With r2SCAN + T-matrix and Boltzmann transport, we obtain for a Cu substitutional on Ga (Cu$_\text{Ga}$) in monoclinic Ga$_{2}$O$_{3}$ (Ga_oct site, q = 0, total spin moment 2 μ$_{B}$ per defect, 1×10²⁰ defects cm⁻³) (remark: this method missed its lab check; leaves out scattering by the defect's spin or reorientation) a mean phonon-defect scattering rate τ⁻¹ at 1.5 THz from the force-constant perturbation V$_{K}$ alone of 0.28 ns⁻¹, a mean phonon-defect scattering rate τ⁻¹ at 2 THz from the force-constant perturbation V$_{K}$ alone of 0.80 ns⁻¹, a mean phonon-defect scattering rate τ⁻¹ at 3 THz from the force-constant perturbation V$_{K}$ alone of 2.9 ns⁻¹, a mean phonon-defect scattering rate τ⁻¹ at 4 THz from the force-constant perturbation V$_{K}$ alone of 16 ns⁻¹ and a mean phonon-defect scattering rate τ⁻¹ at 6 THz from the force-constant perturbation V$_{K}$ alone of 23 ns⁻¹. Calculations on an As substitutional on B (As$_\text{B}$) in zincblende BP in No. 216 (defects of charge +2 at 1 × 10²⁰ cm⁻³, no scattering by free electrons or holes) with HSE06 (partly with r2SCAN force constants) + T-matrix and Boltzmann transport (remark: the same calculation in r2SCAN missed its lab check on dopants that give free carriers; from a small supercell, whose images affect the defect strongly) yield a mean phonon-defect scattering rate τ⁻¹ at 1.5 THz from the force-constant perturbation V$_{K}$ alone of 0.011 ns⁻¹, a mean phonon-defect scattering rate τ⁻¹ at 2 THz from the force-constant perturbation V$_{K}$ alone of 0.035 ns⁻¹, a mean phonon-defect scattering rate τ⁻¹ at 3 THz from the force-constant perturbation V$_{K}$ alone of 0.20 ns⁻¹, a mean phonon-defect scattering rate τ⁻¹ at 4 THz from the force-constant perturbation V$_{K}$ alone of 0.78 ns⁻¹, a mean phonon-defect scattering rate τ⁻¹ at 6 THz from the force-constant perturbation V$_{K}$ alone of 9.0 ns⁻¹ and a mean phonon-defect scattering rate τ⁻¹ at 8 THz from the force-constant perturbation V$_{K}$ alone of 58 ns⁻¹. Calculations on an Er substitutional on Ga (Er$_\text{Ga}$) in ZnInGaO$_{4}$ in No. 160 (ordered cell, neutral defect density 1e20 cm⁻³) with PBEsol (partly with r2SCAN force constants) + T-matrix and Boltzmann transport (remark: the same calculation in r2SCAN missed its lab check; the real, disordered material conducts heat much less well) yield a mean phonon-defect scattering rate τ⁻¹ at 0.5 THz from the force-constant perturbation V$_{K}$ alone of 0.0035 ns⁻¹, a mean phonon-defect scattering rate τ⁻¹ at 1 THz from the force-constant perturbation V$_{K}$ alone of 0.061 ns⁻¹, a mean phonon-defect scattering rate τ⁻¹ at 1.5 THz from the force-constant perturbation V$_{K}$ alone of 0.38 ns⁻¹, a mean phonon-defect scattering rate τ⁻¹ at 2 THz from the force-constant perturbation V$_{K}$ alone of 2.8 ns⁻¹, a mean phonon-defect scattering rate τ⁻¹ at 3 THz from the force-constant perturbation V$_{K}$ alone of 23 ns⁻¹ and a mean phonon-defect scattering rate τ⁻¹ at 4 THz from the force-constant perturbation V$_{K}$ alone of 36 ns⁻¹. With r2SCAN + T-matrix and Boltzmann transport, we obtain for a H interstitial (H$_\text{i}$) in Ge (defects of charge -1 at 1 × 10²⁰ cm⁻³, no scattering by free electrons or holes) (remark: this method missed its lab check on dopants that give free carriers) a mean phonon-defect scattering rate τ⁻¹ at 0.5 THz from the force-constant perturbation V$_{K}$ alone of 0.019 ns⁻¹, a mean phonon-defect scattering rate τ⁻¹ at 1 THz from the force-constant perturbation V$_{K}$ alone of 0.38 ns⁻¹, a mean phonon-defect scattering rate τ⁻¹ at 1.5 THz from the force-constant perturbation V$_{K}$ alone of 4.4 ns⁻¹, a mean phonon-defect scattering rate τ⁻¹ at 2 THz from the force-constant perturbation V$_{K}$ alone of 42 ns⁻¹, a mean phonon-defect scattering rate τ⁻¹ at 3 THz from the force-constant perturbation V$_{K}$ alone of 25 ns⁻¹ and a mean phonon-defect scattering rate τ⁻¹ at 4 THz from the force-constant perturbation V$_{K}$ alone of 15 ns⁻¹. Calculations on an O substitutional on C (O$_\text{C}$) in beta-SiC (net charge +1, 1 unpaired e⁻, 1E20 defects/cc, free-carrier scattering omitted) with r2SCAN + T-matrix and Boltzmann transport (remark: this method missed its lab check on dopants that give free carriers; the defect's scattering is probably a little low; leaves out scattering by the defect's spin or reorientation) yield a mean phonon-defect scattering rate τ⁻¹ at 2 THz from the force-constant perturbation V$_{K}$ alone of 0.79 ns⁻¹, a mean phonon-defect scattering rate τ⁻¹ at 3 THz from the force-constant perturbation V$_{K}$ alone of 7.3 ns⁻¹, a mean phonon-defect scattering rate τ⁻¹ at 4 THz from the force-constant perturbation V$_{K}$ alone of 99 ns⁻¹, a mean phonon-defect scattering rate τ⁻¹ at 6 THz from the force-constant perturbation V$_{K}$ alone of 89 ns⁻¹, a mean phonon-defect scattering rate τ⁻¹ at 8 THz from the force-constant perturbation V$_{K}$ alone of 39 ns⁻¹ and a mean phonon-defect scattering rate τ⁻¹ at 12 THz from the force-constant perturbation V$_{K}$ alone of 76 ns⁻¹. With PBEsol (partly with r2SCAN force constants) + T-matrix and Boltzmann transport, we obtain for an As substitutional on N (As$_\text{N}$) in AlN (N$_{defect}$ = 1E+20 cm-3, zero defect charge) (remark: the same calculation in r2SCAN missed its lab check) a mean phonon-defect scattering rate τ⁻¹ at 2 THz from the force-constant perturbation V$_{K}$ alone of 0.43 ns⁻¹, a mean phonon-defect scattering rate τ⁻¹ at 3 THz from the force-constant perturbation V$_{K}$ alone of 2.9 ns⁻¹, a mean phonon-defect scattering rate τ⁻¹ at 4 THz from the force-constant perturbation V$_{K}$ alone of 16 ns⁻¹, a mean phonon-defect scattering rate τ⁻¹ at 6 THz from the force-constant perturbation V$_{K}$ alone of 150 ns⁻¹, a mean phonon-defect scattering rate τ⁻¹ at 8 THz from the force-constant perturbation V$_{K}$ alone of 110 ns⁻¹ and a mean phonon-defect scattering rate τ⁻¹ at 12 THz from the force-constant perturbation V$_{K}$ alone of 76 ns⁻¹. With HSE06 (partly with r2SCAN force constants) + T-matrix and Boltzmann transport, we obtain for As on O's site in wurtzite ZnO in P63mc (charge -1, no free-carrier scattering, 1e20 defects/cm³) (remark: the same calculation in r2SCAN missed its lab check on dopants that give free carriers; the defect's scattering is probably a little low) a mean phonon-defect scattering rate τ⁻¹ at 1.5 THz from the force-constant perturbation V$_{K}$ alone of 5.4 ns⁻¹, a mean phonon-defect scattering rate τ⁻¹ at 2 THz from the force-constant perturbation V$_{K}$ alone of 31 ns⁻¹, a mean phonon-defect scattering rate τ⁻¹ at 3 THz from the force-constant perturbation V$_{K}$ alone of 63 ns⁻¹ and a mean phonon-defect scattering rate τ⁻¹ at 4 THz from the force-constant perturbation V$_{K}$ alone of 64 ns⁻¹. With HSE06 (partly with r2SCAN force constants) + T-matrix and Boltzmann transport, we obtain for Ta on In's site in bixbyite In2O3 in Ia-3 (C2-symmetric In site, charge +2, no free-carrier scattering, 1e20 defects/cm³) (remark: the same calculation in r2SCAN missed its lab check on dopants that give free carriers; the defect's scattering is probably a little low) a mean phonon-defect scattering rate τ⁻¹ at 0.5 THz from the force-constant perturbation V$_{K}$ alone of 0.017 ns⁻¹, a mean phonon-defect scattering rate τ⁻¹ at 1 THz from the force-constant perturbation V$_{K}$ alone of 0.28 ns⁻¹, a mean phonon-defect scattering rate τ⁻¹ at 1.5 THz from the force-constant perturbation V$_{K}$ alone of 1.5 ns⁻¹, a mean phonon-defect scattering rate τ⁻¹ at 2 THz from the force-constant perturbation V$_{K}$ alone of 5.3 ns⁻¹, a mean phonon-defect scattering rate τ⁻¹ at 3 THz from the force-constant perturbation V$_{K}$ alone of 47 ns⁻¹ and a mean phonon-defect scattering rate τ⁻¹ at 4 THz from the force-constant perturbation V$_{K}$ alone of 55 ns⁻¹.